Simulation summary

crystal  space group  system  functional  remark  E_surf [J/m²]
Fe13 Ga3  Pm-3m, #221  (100) surface plane  r2SCAN meta-GGA  -  2.01
Ca1 Mn1 O3  Pnma, #62  (100) surface plane  r2SCAN+U+rVV10  -  1.62
monoclinic Ga2Se3  -  (100) surface plane  r2SCAN+rVV10  may be polar  0.62
Gd2 In1 O7 Sb1  Imma, #74  (011) surface plane  r2SCAN meta-GGA  -  1.15
O6 V1 Y3  R-3, #148  (0001) surface plane  r2SCAN meta-GGA  -  1.32
LTT La2CoO4  -  (100) surface plane  r2SCAN meta-GGA  -  1.04
Fe6BC  Pmc21  (012) surface  r2SCAN meta-GGA  -  2.48
Bi3 Ca1 Mg3  R3c, #161  (13-41) surface plane  r2SCAN meta-GGA  -  0.48
In1 Mg2 Sn3  Cmmm, #65  (110) surface plane  r2SCAN meta-GGA  perhaps lowered by a distortion  0.47
In4 S8 Sb1  F-43m, #216  (100) surface plane  r2SCAN+rVV10  -  0.32
La12 Ni6 Sb1  Im-3, #204  (110) surface plane, spin-paired calculation  r2SCAN meta-GGA  -  0.78
Ce1 Rh2 Si1  Cmcm, #63  (131) surface plane  r2SCAN meta-GGA  -  1.48
K1 Li1 O2 Zn1  C2/m, #12  (11-5) surface plane  r2SCAN+rVV10  -  0.72
Al1 Nb5 Sn2  I4/mcm, #140  (301) surface plane  r2SCAN meta-GGA  -  2.12
C1 Rh3 Sm1  Pm-3m, #221  (211) surface plane  r2SCAN meta-GGA  -  1.91
Li1 N1 O1 Si1  Pca21, #29  (010) surface plane  r2SCAN meta-GGA  -  0.74
Rh4 Si2 Zn1  P4/mmm, #123  (111) surface plane  r2SCAN meta-GGA  -  2.02
Nb1 O5 P1  Cc, #9  (22-1) surface plane  r2SCAN meta-GGA  may be polar  1.21
Ca1 O5 Si2  Pbam, #55  (100) surface plane  r2SCAN meta-GGA  perhaps lowered by a distortion  0.88
In3 Sb1 Se6  P-1, #2  (012) surface plane  r2SCAN+rVV10  -  0.28
Ba1 Sb8  P-1, #2  (101) surface plane  r2SCAN meta-GGA  -  0.28
Ga3 Th4 Zn1  Amm2, #38  (001) surface plane  r2SCAN meta-GGA  -  0.99
NbGeH  P-6m2  (20-21) surface  r2SCAN meta-GGA  -  1.93
B3 Ti1 W1  Cmcm, #63  (131) surface plane  r2SCAN meta-GGA  -  2.73
Au2 Y5  C2/c, #15  (201) surface plane  r2SCAN meta-GGA  -  1.21
CsH2PO2  Pnma  (001) surface  r2SCAN meta-GGA  -  0.11
Fe8 Si1  I4/mmm, #139  (100) surface plane  r2SCAN meta-GGA  -  2.33
Hg1 Mg4 S5  R-3m, #166  (10-17) surface plane  r2SCAN+rVV10  may be polar  0.66
In2 S1 Te2  Imm2, #44  (100) surface plane  r2SCAN meta-GGA  -  0.33
Fe2 Ge2 Mn1  Pmma, #51  (011) surface plane  r2SCAN meta-GGA  -  1.62
Ag2 Li2 Sr1  P4/mmm, #123  (111) surface plane  r2SCAN meta-GGA  -  0.55
S1 Sc3 Se3  Cm, #8  (201) surface plane  r2SCAN meta-GGA  -  0.54